Relaxed structures from a DFT study of these cases:
- O on N's site with added H near the interface of Si3N4 on the polar faces of GaN
- O on N's site near the interface of Si3N4 on the polar faces of GaN

They can include metastable forms and reference structures, such as a clean host or a free molecule. Learned potentials proposed many of the starting structures, and made any amorphous part.

A periodic cell (Ga75H21N145OSi50, charge -1), relaxed in HSE06:
292
Lattice="11.4786 0 0 -0.4415 11.4701 0 -0.2932 -0.2245 23.9293" pbc="T T T"
H 7.207 10.32 0.013
N 10.162 1.232 0.439
N 0.032 6.627 0.54
N 9.188 4.405 0.68
N 1.681 0.43 0.844
N 6.99 1.969 0.804
N 3.839 2.713 0.837
N 0.765 3.563 0.831
N 6.132 4.982 0.762
N 2.16 8.857 0.83
N 10.532 9.635 0.781
N 4.303 11.087 0.774
N 3.053 5.775 0.876
N 8.301 7.356 0.916
N 5.254 8.077 0.887
N 7.408 10.406 0.997
Ga 8.734 2.502 1.248
Ga 10.13 7.839 1.345
Ga 9.223 10.972 1.308
Ga 6.523 0.277 1.449
Ga 0.403 1.679 1.36
Ga 5.688 3.175 1.41
Ga 10.954 4.871 1.413
Ga 4.748 6.26 1.417
Ga 1.781 7.03 1.369
Ga 0.834 10.183 1.389
Ga 3.368 0.9 1.451
Ga 2.581 4.083 1.468
Ga 7.846 5.561 1.453
Ga 6.99 8.615 1.543
Ga 3.909 9.338 1.492
N 0.346 1.745 3.33
N 8.783 2.513 3.259
N 10.958 4.831 3.329
N 1.683 7.093 3.347
N 10.093 7.844 3.302
N 9.203 10.942 3.284
N 6.512 0.204 3.392
N 3.456 0.949 3.399
N 5.637 3.263 3.365
N 2.557 4.003 3.407
N 7.862 5.548 3.369
N 4.803 6.318 3.382
N 6.984 8.613 3.442
N 3.893 9.366 3.407
N 0.799 10.123 3.356
Ga 1.664 0.449 3.992
Ga 10.078 1.246 3.977
Ga 6.998 2.002 3.956
Ga 3.884 2.733 4.032
Ga 0.79 3.511 4.004
Ga 9.201 4.273 3.982
Ga 6.088 5.031 4.021
Ga 3.011 5.808 3.988
Ga -0.061 6.599 4.009
Ga 8.331 7.335 4.003
Ga 2.105 8.865 4.028
Ga 10.514 9.647 3.97
Ga 7.432 10.429 3.988
Ga 5.214 8.086 4.056
Ga 4.324 11.161 4.055
N 10.071 1.246 5.926
N 6.985 1.996 5.92
N 9.2 4.286 5.928
N 3.002 5.808 5.948
N -0.076 6.579 5.942
N 8.307 7.342 5.932
N 10.494 9.645 5.921
N 7.41 10.418 5.926
N 1.656 0.451 5.96
N 3.874 2.74 5.978
N 0.788 3.514 5.955
N 6.09 5.033 5.958
N 5.202 8.099 5.985
N 2.104 8.88 5.97
N 4.311 11.165 5.989
Ga 6.527 0.217 6.592
Ga 3.411 0.962 6.632
Ga 0.356 1.734 6.628
Ga 8.74 2.505 6.581
Ga 5.646 3.244 6.595
Ga 2.554 4.027 6.609
Ga 10.965 4.799 6.607
Ga 7.86 5.554 6.563
Ga 4.763 6.305 6.605
Ga 1.692 7.09 6.606
Ga 10.074 7.857 6.567
Ga 6.981 8.632 6.57
Ga 3.871 9.377 6.617
Ga 0.77 10.144 6.64
Ga 9.171 10.933 6.559
N 6.499 0.217 8.539
N 8.726 2.524 8.529
N 5.627 3.239 8.541
N 7.849 5.564 8.494
N 4.769 6.295 8.547
N 1.702 7.097 8.539
N 10.063 7.846 8.484
N 6.977 8.636 8.51
N 3.874 9.368 8.546
N 9.132 10.967 8.473
N 3.391 0.958 8.58
N 0.363 1.732 8.596
N 2.551 4.025 8.562
N 10.979 4.81 8.557
N 0.741 10.12 8.61
Ga 9.19 4.32 9.128
Ga 8.311 7.36 9.098
Ga 5.217 8.09 9.148
Ga 10.051 1.238 9.162
Ga 6.963 1.989 9.184
Ga 3.856 2.741 9.22
Ga 6.102 5.017 9.16
Ga 2.993 5.807 9.211
Ga -0.072 6.639 9.181
Ga 10.386 9.65 9.198
Ga 7.401 10.418 9.179
Ga 4.283 11.153 9.184
Ga 1.649 0.409 9.314
Ga 0.807 3.52 9.26
Ga 2.116 8.87 9.251
O 8.056 7.22 10.945
N 9.667 9.503 10.912
N 10.018 1.259 11.104
N 9.199 4.374 11.054
N 6.108 4.953 11.11
N -0.018 6.723 11.094
N 5.281 8.038 11.078
N 7.21 10.464 11.125
N 4.212 11.124 11.119
N 6.969 1.995 11.155
N 3.855 2.746 11.173
N 3.026 5.785 11.156
N 2.281 8.814 11.176
N 1.661 0.393 11.282
N 0.796 3.545 11.251
Ga 6.368 0.224 11.731
Ga 8.762 2.59 11.689
Ga 10.961 4.962 11.652
Ga 7.823 5.555 11.742
Ga 4.809 6.257 11.708
Ga 7.029 8.632 11.672
Ga 8.96 11.02 11.728
Ga 0.311 1.692 11.848
Ga 5.617 3.209 11.77
Ga 1.741 7.074 11.831
Ga 4.001 9.288 11.75
Ga 3.413 0.959 11.875
Ga 2.584 4.052 11.928
Ga 10.705 8.436 11.999
Ga 1.032 10.012 12.197
H 0.155 1.552 13.396
H 3.69 1.129 13.45
N 8.962 2.96 13.546
N 6.086 0.034 13.578
N 10.848 5.201 13.603
N 8.143 5.783 13.618
N 5.076 6.076 13.604
N 7.056 8.269 13.561
N 10.072 7.813 13.677
N 2.971 4.282 13.814
N 1.468 7.154 13.782
N 4.158 8.637 13.763
N 9.01 0.011 13.912
N 5.584 3.123 13.882
H 0.033 4.522 13.991
H 6.561 3.372 14.068
Si 9.205 4.575 14.077
Si 8.476 7.425 14.122
H 4.349 9.577 14.134
N 1.859 9.859 14.118
Si 5.575 7.584 14.186
Si -0.152 6.829 14.295
Si 4.578 4.641 14.364
H 9.327 10.963 14.391
H 0.493 2.65 14.467
Si 2.499 8.321 14.538
Si 5.625 1.353 14.62
Si 6.965 11.194 14.618
Si 8.864 1.712 14.699
N 0.596 3.382 15.174
N 7.286 1.386 15.296
Si 2.213 3.904 15.286
Si 1.015 10.584 15.316
N 1.569 0.802 15.536
N 9.248 4.316 15.744
N 10.766 10.607 15.682
N 4.697 0.476 15.947
N 10.137 1.816 15.892
N 3.411 2.74 15.863
N 5.761 7.632 15.907
N 8.516 7.855 15.851
N 6.622 10.174 15.925
N -0.344 6.765 16.042
N 4.731 4.834 16.099
Si 10.651 3.44 16.173
N 2.876 7.989 16.23
Si -0.062 0.776 16.262
Si 3.062 1.181 16.303
H 9.101 5.104 16.358
N 1.98 5.235 16.431
Si 7.091 8.588 16.433
Si 9.846 7.575 16.897
Si 4.456 7.908 16.923
Si 5.311 10.859 16.927
Si 4.571 3.345 16.998
N 1.36 10.03 16.971
H 6.448 2.053 17.075
Si 3.48 5.398 17.216
Si 0.524 5.729 17.176
Si -0.305 10.184 17.314
N 4.31 9.559 17.545
N 11.092 4.193 17.623
Si 2.579 9.133 17.63
N 5.731 2.364 17.735
H 6.844 6.042 17.843
N 2.621 1.362 17.944
N 10.347 8.901 17.945
N -0.122 0.304 17.998
N 9.433 6.426 18.096
N 4.135 6.68 18.128
N 6.884 0.118 18.183
N 3.539 4.005 18.22
N 7.125 8.765 18.153
H 2.065 0.622 18.343
H 8.775 2.129 18.649
N 0.639 6.728 18.611
Si 7.962 5.985 18.797
Si 2.706 2.734 18.948
Si 7.403 10.355 18.882
N 9.671 2.196 19.123
Si 10.087 3.878 19.055
Si 5.94 1.273 19.157
N 8.382 4.421 19.347
Si 10.394 0.675 19.413
Si 10.596 6.504 19.383
N 2.162 8.82 19.362
N 9.01 10.661 19.504
Si 10.142 9.286 19.637
Si 6.533 8.121 19.717
Si 4.315 6.266 19.841
N 5.008 -0.07 19.957
N 1.329 3.026 19.973
Si 1.637 7.25 19.958
N 3.84 2.29 20.134
N 10.953 4.966 20.084
N 5.46 4.893 20.197
N 7.526 6.854 20.247
N 2.6 5.85 20.29
N 9.926 7.766 20.325
N 4.932 7.919 20.287
N 6.667 9.749 20.317
N 6.426 2.471 20.377
Si 7.134 4.043 20.443
N 2.168 0.31 20.51
Si 1.149 4.649 20.619
N 0.008 9.88 20.586
Si 1.753 10.052 20.579
Si 3.8 0.727 20.801
Si 4.925 3.353 20.77
Si 4.813 9.735 20.804
N 11.016 0.929 21.137
Si 1.157 1.593 21.052
H -0.349 10.695 21.097
Si 8.716 7.365 21.468
H 0.179 8.213 21.508
N 0.721 7.352 21.565
N 3.171 9.883 21.674
Si 7.289 10.086 21.915
N 8.393 0.273 22.144
N 7.379 4.3 22.18
N 0.79 4.822 22.326
N 8.223 8.734 22.32
N 4.534 3.627 22.422
N 9.562 6.018 22.36
N 5.558 10.149 22.403
H 7.589 0.814 22.477
N 4.095 0.935 22.477
Si 9.826 1.253 22.501
N 1.692 2.296 22.538
N 10.136 3.027 22.521
H 5.503 6.115 22.566
Si -0.153 6.226 22.648
Si 8.984 4.391 22.839
Si 5.799 4.718 22.942
Si 3.44 2.4 23.046
Si 0.392 3.344 23.041
Si 4.074 10.826 22.956
H 1.923 8.632 23.74
H 10.168 9.391 23.692
H 7.961 7.288 23.836
H 4.992 7.901 23.799

A periodic cell (Ga75H21N145OSi50, net moment 1 μB), relaxed in HSE06:
292
Lattice="11.4786 0 0 -0.4415 11.4701 0 -0.2932 -0.2245 23.9293" pbc="T T T"
H 7.249 10.295 0.022
N 10.167 1.232 0.438
N 0.035 6.633 0.534
N 9.188 4.408 0.68
N 6.998 1.966 0.81
N 3.843 2.716 0.835
N 0.767 3.568 0.831
N 6.137 4.982 0.76
N 2.171 8.86 0.834
N 10.543 9.637 0.787
N 4.308 11.089 0.774
N 1.691 0.434 0.854
N 3.062 5.778 0.88
N 8.31 7.359 0.928
N 5.271 8.08 0.899
N 7.422 10.402 1.008
Ga 8.743 2.501 1.251
Ga 9.236 10.973 1.317
Ga 6.535 0.272 1.448
Ga 0.408 1.682 1.357
Ga 5.696 3.174 1.408
Ga 10.955 4.877 1.413
Ga 4.758 6.263 1.418
Ga 1.786 7.032 1.364
Ga 10.14 7.841 1.351
Ga 0.845 10.184 1.392
Ga 3.38 0.903 1.452
Ga 2.587 4.085 1.464
Ga 7.851 5.564 1.457
Ga 3.921 9.339 1.493
Ga 7.004 8.615 1.565
N 0.359 1.744 3.334
N 8.801 2.508 3.268
N 10.971 4.834 3.334
N 10.11 7.847 3.314
N 9.224 10.94 3.297
N 6.537 0.197 3.401
N 3.481 0.95 3.402
N 5.658 3.263 3.369
N 2.573 4.002 3.406
N 7.879 5.552 3.379
N 4.82 6.318 3.388
N 1.695 7.092 3.35
N 3.914 9.366 3.412
N 0.818 10.124 3.364
N 7.007 8.614 3.469
Ga 1.686 0.454 3.982
Ga 10.095 1.24 3.988
Ga 7.018 1.998 3.955
Ga 3.905 2.735 4.026
Ga 0.806 3.511 3.995
Ga 9.216 4.269 3.98
Ga 6.107 5.03 4.02
Ga 3.027 5.807 3.978
Ga -0.047 6.601 4.014
Ga 8.356 7.336 4.019
Ga 2.126 8.863 4.02
Ga 10.534 9.649 3.976
Ga 7.461 10.43 4.008
Ga 5.232 8.085 4.059
Ga 4.348 11.159 4.055
N 7.011 1.988 5.93
N 9.219 4.276 5.937
N 3.026 5.806 5.947
N 10.533 9.647 5.94
N 1.693 0.459 5.957
N 10.097 1.226 5.954
N 3.907 2.744 5.978
N 0.813 3.512 5.953
N 6.12 5.033 5.967
N -0.061 6.582 5.964
N 8.345 7.344 5.969
N 5.231 8.098 5.997
N 2.135 8.875 5.971
N 7.458 10.415 5.964
N 4.347 11.161 6
Ga 6.563 0.212 6.597
Ga 3.45 0.966 6.619
Ga 0.384 1.732 6.619
Ga 8.767 2.492 6.582
Ga 5.677 3.242 6.589
Ga 2.58 4.024 6.596
Ga 10.985 4.788 6.588
Ga 7.888 5.549 6.561
Ga 4.785 6.3 6.595
Ga 1.718 7.087 6.59
Ga 10.111 7.877 6.595
Ga 7.005 8.629 6.573
Ga 3.897 9.375 6.611
Ga 0.815 10.155 6.615
Ga 9.221 10.915 6.606
N 8.762 2.5 8.541
N 5.67 3.239 8.546
N 10.996 4.791 8.548
N 7.883 5.568 8.521
N 4.789 6.291 8.549
N 1.719 7.09 8.538
N 7.002 8.627 8.543
N 6.553 0.196 8.565
N 3.452 0.967 8.579
N 0.394 1.729 8.597
N 2.582 4.02 8.559
N 10.106 7.9 8.569
N 3.896 9.359 8.556
N 0.822 10.151 8.592
N 9.219 10.914 8.571
Ga 9.215 4.295 9.124
Ga -0.046 6.597 9.133
Ga 8.337 7.354 9.053
Ga 5.229 8.082 9.137
Ga 10.094 1.231 9.193
Ga 6.997 1.981 9.186
Ga 3.899 2.751 9.213
Ga 0.84 3.512 9.238
Ga 6.121 5.016 9.15
Ga 3.014 5.799 9.196
Ga 2.135 8.862 9.22
Ga 7.453 10.409 9.186
Ga 4.324 11.144 9.176
Ga 1.713 0.446 9.28
Ga 10.552 9.688 9.278
O 8.34 7.37 11.043
N 10.07 1.246 11.138
N 9.203 4.354 11.057
N 6.141 4.99 11.108
N 3.007 5.802 11.147
N -0.063 6.633 11.061
N 5.258 8.039 11.081
N 4.289 11.091 11.119
N 7 1.965 11.161
N 3.901 2.761 11.174
N 0.834 3.53 11.239
N 2.151 8.832 11.184
N 7.447 10.389 11.165
N 1.731 0.434 11.271
N 10.561 9.75 11.319
Ga 6.482 0.163 11.72
Ga 8.782 2.559 11.701
Ga 10.973 4.862 11.658
Ga 7.851 5.552 11.743
Ga 4.792 6.247 11.713
Ga 6.954 8.636 11.731
Ga 5.666 3.211 11.78
Ga 1.686 7.053 11.82
Ga 10.178 7.929 11.756
Ga 3.931 9.283 11.75
Ga 3.503 0.968 11.861
Ga 0.36 1.714 11.85
Ga 2.607 4.051 11.926
Ga 9.143 11.01 11.887
Ga 0.949 10.119 12.019
H 0.213 1.539 13.396
H 3.805 1.132 13.456
N 6.116 0.001 13.554
N 8.95 2.952 13.554
N 10.809 5.194 13.592
N 8.104 5.772 13.621
N 5.023 6.081 13.605
N 9.995 7.802 13.624
N 6.989 8.245 13.58
N 1.4 7.134 13.743
N 4.065 8.664 13.746
N 2.948 4.275 13.805
N 5.575 3.127 13.872
N 9.024 0.011 13.965
H -0.005 4.53 14.016
N 1.584 9.814 13.973
H 6.543 3.372 14.101
Si 9.173 4.566 14.084
H 4.276 9.596 14.131
Si 8.406 7.409 14.156
Si 5.492 7.588 14.199
Si -0.21 6.825 14.274
Si 4.551 4.632 14.364
H 0.456 2.654 14.468
Si 2.389 8.335 14.491
H 9.324 10.986 14.508
Si 5.583 1.328 14.574
Si 6.961 11.197 14.639
Si 8.835 1.723 14.727
N 0.558 3.397 15.163
N 7.248 1.387 15.288
Si 2.179 3.906 15.278
Si 0.906 10.595 15.263
N 1.526 0.803 15.512
N 9.212 4.327 15.748
N 10.682 10.643 15.682
N 3.372 2.736 15.848
N 4.655 0.455 15.905
N 10.104 1.838 15.916
N 5.701 7.643 15.905
N 8.471 7.855 15.854
N 6.589 10.171 15.926
N -0.39 6.784 16.016
N 4.703 4.826 16.092
Si 10.621 3.458 16.179
N 2.811 8.034 16.176
Si -0.095 0.802 16.285
Si 3.025 1.175 16.285
H 9.053 5.11 16.366
N 1.951 5.252 16.407
Si 7.04 8.588 16.442
Si 9.808 7.582 16.903
Si 4.383 7.923 16.904
N 1.296 10.024 16.901
Si 5.273 10.862 16.921
Si 4.535 3.335 16.986
H 6.409 2.041 17.06
Si 3.446 5.39 17.208
Si 0.495 5.748 17.16
Si -0.356 10.197 17.303
N 4.252 9.57 17.524
N 11.071 4.214 17.616
Si 2.517 9.158 17.603
N 5.686 2.345 17.717
H 6.817 6.048 17.843
N 2.59 1.355 17.927
N 10.305 8.913 17.937
N -0.139 0.313 18.004
N 9.404 6.43 18.09
N 4.07 6.694 18.102
N 6.846 0.116 18.172
N 3.501 3.999 18.204
N 7.09 8.766 18.152
H 2.048 0.614 18.342
N 0.606 6.748 18.586
H 8.738 2.145 18.695
Si 7.934 5.99 18.8
Si 2.68 2.726 18.942
Si 7.371 10.36 18.878
N 9.658 2.208 19.119
Si 10.067 3.889 19.055
Si 5.902 1.275 19.152
N 8.362 4.426 19.34
N 2.116 8.842 19.333
Si 10.371 0.684 19.422
Si 10.573 6.513 19.378
N 8.982 10.673 19.495
Si 10.111 9.297 19.638
Si 6.507 8.123 19.72
Si 4.283 6.273 19.825
Si 1.608 7.263 19.937
N 4.982 -0.073 19.95
N 1.309 3.029 19.968
N 3.829 2.285 20.114
N 10.939 4.978 20.076
N 5.432 4.899 20.174
N 7.503 6.857 20.248
N 2.569 5.859 20.267
N 9.898 7.774 20.316
N 4.901 7.922 20.268
N 6.645 9.751 20.314
N 6.405 2.477 20.36
Si 7.116 4.043 20.439
N 2.145 0.317 20.502
Si 1.133 4.656 20.614
N -0.021 9.889 20.582
Si 1.725 10.061 20.574
Si 3.779 0.726 20.8
Si 4.903 3.36 20.756
Si 4.787 9.738 20.8
N 10.997 0.932 21.135
Si 1.137 1.599 21.053
H -0.377 10.703 21.097
N 0.699 7.359 21.543
Si 8.696 7.37 21.47
H 0.155 8.219 21.494
N 3.146 9.887 21.664
Si 7.267 10.092 21.914
N 8.375 0.277 22.148
N 7.368 4.3 22.172
N 0.778 4.828 22.319
N 8.203 8.74 22.317
N 4.523 3.629 22.411
N 9.549 6.024 22.356
N 5.535 10.146 22.396
H 7.575 0.819 22.488
N 4.079 0.935 22.472
Si 9.814 1.254 22.506
N 1.681 2.301 22.535
N 10.127 3.03 22.519
H 5.493 6.112 22.559
Si -0.164 6.232 22.642
Si 8.974 4.393 22.837
Si 5.791 4.717 22.941
Si 3.432 2.403 23.045
Si 0.383 3.35 23.04
Si 4.059 10.826 22.956
H 1.934 8.638 23.743
H 10.182 9.397 23.698
H 7.965 7.293 23.848
H 5.019 7.908 23.811

A periodic cell (Ga75H22N145OSi50), relaxed in r2SCAN:
293
Lattice="11.4786 0 0 -0.4415 11.4701 0 -0.2932 -0.2245 23.9293" pbc="T T T"
H 7.23 10.313 0.018
N 10.161 1.234 0.441
N 0.034 6.629 0.542
N 9.183 4.405 0.683
N 1.689 0.434 0.83
N 6.991 1.969 0.793
N 3.84 2.714 0.842
N 0.764 3.566 0.835
N 6.132 4.981 0.765
N 2.169 8.859 0.822
N 10.539 9.638 0.774
N 4.302 11.093 0.783
N 3.061 5.775 0.858
N 8.302 7.356 0.921
N 5.26 8.08 0.891
N 7.414 10.408 1.006
Ga 8.735 2.502 1.252
Ga 10.134 7.842 1.34
Ga 9.23 10.974 1.309
Ga 6.527 0.279 1.449
Ga 0.406 1.678 1.356
Ga 5.693 3.174 1.415
Ga 10.95 4.872 1.415
Ga 4.753 6.262 1.415
Ga 1.789 7.031 1.357
Ga 0.842 10.185 1.378
Ga 3.371 0.902 1.459
Ga 2.585 4.087 1.465
Ga 7.846 5.561 1.458
Ga 6.995 8.617 1.55
Ga 3.915 9.341 1.493
N 0.36 1.741 3.33
N 8.793 2.512 3.268
N 10.966 4.827 3.331
N 1.702 7.094 3.339
N 10.107 7.846 3.3
N 0.816 10.126 3.35
N 9.218 10.944 3.286
N 6.529 0.203 3.398
N 3.472 0.949 3.409
N 5.655 3.264 3.375
N 2.572 4.004 3.406
N 7.874 5.551 3.375
N 4.818 6.316 3.384
N 3.906 9.369 3.411
N 6.998 8.616 3.452
Ga 1.68 0.447 3.993
Ga 10.092 1.246 3.98
Ga 7.012 1.998 3.966
Ga 3.901 2.735 4.032
Ga 0.804 3.508 3.995
Ga 9.209 4.274 3.986
Ga 6.106 5.033 4.028
Ga 3.026 5.809 3.981
Ga -0.042 6.596 3.992
Ga 8.348 7.338 4.003
Ga 2.117 8.866 4.022
Ga 10.531 9.652 3.961
Ga 7.453 10.431 3.997
Ga 5.225 8.086 4.053
Ga 4.344 11.16 4.061
N 10.094 1.244 5.936
N 7.008 1.988 5.937
N 0.813 3.508 5.95
N 9.211 4.289 5.941
N 3.027 5.805 5.945
N -0.045 6.564 5.925
N 8.337 7.351 5.939
N 10.523 9.651 5.913
N 7.449 10.419 5.943
N 1.684 0.451 5.966
N 3.904 2.742 5.983
N 6.124 5.038 5.974
N 5.216 8.099 5.985
N 2.119 8.881 5.972
N 4.344 11.162 6.005
Ga 10.121 7.86 6.54
Ga 6.565 0.206 6.613
Ga 3.442 0.963 6.627
Ga 0.38 1.732 6.622
Ga 8.763 2.502 6.587
Ga 5.676 3.246 6.597
Ga 2.578 4.024 6.598
Ga 10.985 4.787 6.584
Ga 7.89 5.576 6.586
Ga 4.785 6.303 6.598
Ga 1.716 7.086 6.587
Ga 6.997 8.632 6.559
Ga 3.885 9.375 6.614
Ga 0.786 10.147 6.642
Ga 9.214 10.928 6.58
N 10.171 7.832 8.449
N 8.754 2.528 8.542
N 11 4.775 8.542
N 7.892 5.629 8.543
N 4.787 6.289 8.548
N 1.733 7.087 8.533
N 6.96 8.632 8.5
N 9.21 10.98 8.51
N 6.56 0.187 8.577
N 3.439 0.962 8.583
N 0.397 1.733 8.597
N 5.672 3.246 8.55
N 2.581 4.021 8.558
N 3.871 9.363 8.556
N 0.757 10.135 8.618
Ga 9.203 4.328 9.126
Ga -0.034 6.583 9.107
Ga 8.387 7.469 9.1
Ga 5.218 8.088 9.123
Ga 10.088 1.251 9.179
Ga 6.997 1.977 9.187
Ga 3.897 2.75 9.211
Ga 0.84 3.51 9.238
Ga 6.139 5.034 9.152
Ga 3.017 5.8 9.194
Ga 2.103 8.872 9.223
Ga 7.497 10.377 9.208
Ga 4.325 11.144 9.176
Ga 1.691 0.425 9.287
Ga 10.416 9.639 9.302
H 8.911 9.055 9.999
N -0.089 6.659 11.043
N 10.064 1.248 11.129
N 9.191 4.349 11.06
N 6.122 4.988 11.11
N 2.992 5.812 11.146
O 8.299 7.283 11.115
N 5.26 8.046 11.069
N 4.277 11.101 11.118
N 6.992 1.973 11.163
N 3.891 2.77 11.171
N 0.821 3.543 11.24
N 2.149 8.845 11.187
N 7.417 10.421 11.2
N 1.731 0.452 11.274
N 10.617 9.799 11.435
Ga 6.466 0.176 11.73
Ga 8.779 2.557 11.699
Ga 10.956 4.882 11.651
Ga 4.782 6.258 11.706
Ga 6.963 8.637 11.726
Ga 3.933 9.289 11.743
Ga 5.656 3.215 11.776
Ga 7.829 5.526 11.771
Ga 1.667 7.068 11.81
Ga 10.153 7.967 11.755
Ga 3.495 0.98 11.862
Ga 0.351 1.719 11.85
Ga 2.596 4.06 11.925
Ga 9.142 11.01 11.893
Ga 0.965 10.14 12.053
H 3.797 1.141 13.45
H 0.199 1.53 13.388
N 6.094 -0.01 13.56
N 8.953 2.944 13.554
N 10.8 5.194 13.589
N 5.011 6.092 13.6
N 9.983 7.792 13.626
N 6.988 8.251 13.58
N 8.079 5.753 13.652
N 1.396 7.136 13.737
N 4.068 8.67 13.741
N 2.947 4.271 13.801
N 5.575 3.134 13.865
N 9.022 -0.002 13.953
H -0.007 4.526 14
N 1.606 9.823 13.984
H 6.546 3.379 14.092
Si 9.164 4.557 14.095
H 4.273 9.608 14.121
Si 8.397 7.4 14.158
Si 5.492 7.596 14.197
Si -0.215 6.826 14.271
Si 4.553 4.64 14.357
H 0.447 2.652 14.456
Si 2.393 8.333 14.488
H 9.319 10.967 14.497
Si 5.576 1.324 14.576
Si 6.954 11.184 14.63
Si 8.831 1.712 14.722
N 0.551 3.392 15.156
N 7.245 1.38 15.283
Si 2.175 3.897 15.27
Si 0.906 10.592 15.267
N 1.519 0.801 15.512
N 10.678 10.63 15.683
N 3.37 2.729 15.849
N 9.21 4.317 15.76
N 4.65 0.447 15.913
N 10.096 1.827 15.919
N 5.699 7.641 15.905
N 8.468 7.851 15.857
N 6.588 10.167 15.927
N -0.388 6.783 16.017
N 4.709 4.825 16.087
Si 10.62 3.447 16.185
N 2.81 8.03 16.173
Si -0.104 0.793 16.286
Si 3.018 1.169 16.287
H 9.048 5.106 16.373
N 1.953 5.249 16.398
Si 7.04 8.583 16.446
Si 9.805 7.579 16.903
Si 4.38 7.916 16.904
N 1.295 10.021 16.909
Si 5.269 10.855 16.924
Si 4.54 3.334 16.984
H 6.422 2.052 17.064
Si 3.448 5.386 17.204
Si 0.503 5.745 17.158
Si -0.359 10.188 17.306
N 4.253 9.564 17.535
N 11.079 4.202 17.62
Si 2.516 9.156 17.611
N 5.697 2.353 17.721
H 6.814 6.036 17.839
N 2.588 1.347 17.932
N 10.303 8.907 17.944
N -0.144 0.306 18.008
N 9.399 6.426 18.091
N 4.07 6.688 18.104
N 6.855 0.111 18.174
N 3.496 3.994 18.198
N 7.089 8.759 18.156
H 2.042 0.607 18.346
N 0.608 6.741 18.591
H 8.743 2.131 18.661
Si 7.928 5.981 18.799
Si 2.671 2.725 18.94
Si 7.374 10.353 18.885
N 9.646 2.197 19.124
Si 10.065 3.878 19.059
Si 5.915 1.267 19.154
N 8.358 4.416 19.339
N 2.112 8.84 19.343
Si 10.365 0.676 19.425
Si 10.569 6.504 19.376
N 8.98 10.663 19.508
Si 10.111 9.288 19.65
Si 6.504 8.117 19.724
Si 4.281 6.267 19.829
Si 1.608 7.259 19.948
N 4.978 -0.074 19.953
N 1.298 3.02 19.968
N 3.815 2.293 20.122
N 10.931 4.971 20.08
N 5.431 4.892 20.168
N 7.501 6.852 20.25
N 2.568 5.851 20.274
N 9.901 7.762 20.32
N 4.897 7.915 20.276
N 6.641 9.747 20.32
N 6.403 2.464 20.371
Si 7.118 4.028 20.44
N 2.144 0.312 20.511
Si 1.127 4.646 20.617
N -0.026 9.881 20.6
Si 1.721 10.056 20.589
Si 3.777 0.733 20.799
Si 4.898 3.359 20.759
Si 4.782 9.729 20.808
N 10.991 0.928 21.139
Si 1.132 1.59 21.059
H -0.385 10.695 21.116
Si 8.697 7.365 21.474
H 0.168 8.226 21.524
N 0.707 7.361 21.564
N 3.14 9.87 21.681
Si 7.263 10.089 21.92
N 8.365 0.281 22.146
N 7.365 4.295 22.176
N 0.777 4.825 22.324
N 8.208 8.741 22.32
N 4.518 3.632 22.416
N 9.549 6.021 22.363
N 5.531 10.142 22.407
H 7.563 0.82 22.499
N 4.081 0.935 22.474
Si 9.804 1.256 22.503
N 1.678 2.297 22.539
N 10.123 3.031 22.518
H 5.501 6.116 22.562
Si -0.161 6.233 22.652
Si 8.971 4.391 22.838
Si 5.788 4.718 22.946
Si 0.383 3.348 23.044
Si 4.052 10.824 22.964
Si 3.43 2.401 23.051
H 1.938 8.635 23.73
H 10.174 9.398 23.683
H 7.953 7.283 23.84
H 4.999 7.908 23.8
